Simulation summary

We ran DFT (PBE) on Al$_{3}$AgNa$_{2}$O$_{6}$ [C2/c] (remark: doubtful: it includes the strain energy of another functional's geometry) and found that its energy relative to the C2/m order with 67% unlike pairs is -7.072 meV/atom.